Compound  Space group  Functional  Result
LaPd6Si6  Ibam  r²SCAN  unscreened Drude plasma energy 2.87 eV; lowest principal unscreened plasma frequency 2.33 eV; lowest-energy plasmon 16.40 eV; solar absorptivity of the opaque material 46 %; visible light transmittance of a 10 nm film 23 %; width of the hyperbolic region 0.00 eV
Fe13Ga9  C2/m  r²SCAN  partial DOS of Fe 3d states at EF per eV and Fe atom 0.49; partial DOS of Ga 4s states at EF per eV and Ga atom 0.037; partial DOS of Ga 4p states at EF per eV and Ga atom 0.21
Sr2GdPaO6  Fm-3m  HSE06  calculated minimum direct band gap 4.47 eV; calculated band gap in the presence of spin-orbit coupling 4.11 eV
Mn2Au  I4/mmm  r²SCAN  G 55.1 GPa; tensile modulus 142 GPa; lateral contraction ratio ν 0.29; theoretical density 10.9 g/cm^3; bulk modulus of elasticity 112 GPa; universal elastic anisotropy index 4.1